{"formula": "cobalt (Co)", "sg": "Fm-3m, cubic", "case": "B–vacancy complex, FM spin configuration", "xc": "RPBE", "remark": "not checked against measurements", "base-10 logarithm of the number of vacancies per host atom needed to bind half of the boron atoms at 100 °C": -15.7, "base-10 logarithm of the number of vacancies per host atom needed to bind half of the boron atoms at 400 °C": -9.7, "base-10 logarithm of the number of vacancies per host atom needed to bind half of the boron atoms at 800 °C": -6.9}
{"formula": "rhodium silicide (RhSi)", "sg": "Pnma, orthorhombic", "case": "bound B–vacancy pair, with the vacancy on the Rh site,", "xc": "PBEsol on rescaled r²SCAN geometries", "remark": "not checked against measurements", "base-10 logarithm of the number of vacancies per host atom needed to bind half of the boron atoms at 100 °C": -7.8, "base-10 logarithm of the number of vacancies per host atom needed to bind half of the boron atoms at 400 °C": -4.6, "base-10 logarithm of the number of vacancies per host atom needed to bind half of the boron atoms at 800 °C": -3.2}